Computed values

Within r2SCAN, monoclinic AuCu₂Y₂ (C2/m, #12) is found to have an ε″ (interband, 3 eV) of 8.1 and an ε″ (interband, 5 eV) of 4.1.